Within PET-OMat-S+D3(BJ) (machine-learned potential), HgCuNaSiS$_4$ (I$\bar{4}$) (remark: without LO-TO splitting) is found to have an ω$_{max}$(Γ) of 505 cm⁻¹.

C6H6IP (P21/m) (at 1 GPa) was studied in HSE06+D3, where its computed band gap equals 3.38 eV.